Computed values

| Formula | Symmetry | Functional | Result |
|---|---|---|---|
| Li3NbO4 | I4/mmm | DFT-r2SCAN | shear modulus 103 GPa; modulus of elasticity 239 GPa; Poisson's ratio ν 0.16; mass per unit volume 4.14 g cm⁻³; bulk modulus B 99.5 GPa; universal anisotropic index 1.0 |
| Na2MgMn2O6 (sodium magnesium manganese oxide) | C2/m, No. 12 | r2SCAN+U | 3d-projected electron count per Mn site in the occupied bands 4.8; band center ε_3d − E_VBM of occupied Mn states -3.52 eV; 2p-projected electron count per O site in the occupied bands 5.1; band center ε_2p − E_VBM of occupied O states -2.27 eV |
| CrPSe3S | C2/m, No. 12 | r2SCAN+rVV10 | EFG Vzz (Cr) -2.37 ×10²¹ V/m²; Cr quadrupolar asymmetry parameter ηQ 0.22; modulus of the chromium nuclear quadrupole coupling e²Qq/h 8.58 MHz; highest NQR transition frequency for Cr 4.32 MHz; EFG Vzz (P) 2.19 ×10²¹ V/m²; P quadrupolar asymmetry parameter ηQ 0.68 |
| intermetallic La2CoInBi | P4/mmm, No. 123 | r2SCAN+rVV10 | real dielectric function ε1(633 nm) 4.4; imaginary dielectric function ε2(633 nm) 22 |
| GaCr3HfSe8 (gallium chromium hafnium selenide) | R3m, No. 160 | r2SCAN shifted to the HSE06 gap | refractive index for 589 nm light polarised normal to the c axis 3.64; refractive index along the c axis at 589 nm 3.90 |
| intermetallic Li3Hg2Tl | P4/mmm, No. 123 | DFT-r2SCAN | mean atoms-in-molecules (AIM) charge on Li 0.87 e; mean atoms-in-molecules (AIM) charge on Hg -0.92 e; mean atoms-in-molecules (AIM) charge on Tl -0.76 e |
| Pa8TiS17 | C2/m | DFT-r2SCAN | magnetic moment on the titanium atom 0.81 μB |
| KNaPo | Pnma, No. 62 | r2SCAN+rVV10 | electron DOS mass mde 0.18 mₑ; Nc at 300 K 1.9e+18 per cm³; energy separation to the next conduction band 1.34 eV; mh* 1.2 mₑ; valence-band density-of-states effective mass 1.5 mₑ; VB effective density of states at 300 K 4.7e+19 per cm³ |
| K3Na2SnAs3 (potassium sodium tin arsenide) | Cmce, No. 64 | r2SCAN+rVV10 | nearest-neighbour Sn–As distance 2.64 Å; nearest-neighbour Na–As distance 2.94 Å; nearest-neighbour K–As distance 3.35 Å |
| Ho2O2Se | P-3m1, No. 164 | DFT-r2SCAN | elastic stiffness C11 211 GPa; elastic stiffness C12 88.3 GPa; elastic stiffness C13 77.1 GPa; elastic stiffness C33 219 GPa; elastic stiffness C44 82.9 GPa; elastic stiffness C14 1.8 GPa |
| SrPd4B (strontium palladium boride) | P6/mmm, No. 191 | DFT-r2SCAN | average volume per atom 16.6 A^3/atom |
| Na2SrPuF8 (sodium strontium plutonium fluoride) | I-4m2, No. 119 | r2SCAN+U | mean atoms-in-molecules (AIM) charge on Na 0.92 e; mean atoms-in-molecules (AIM) charge on Sr 1.72 e; mean atoms-in-molecules (AIM) charge on Pu 2.79 e; mean atoms-in-molecules (AIM) charge on F -0.79 e |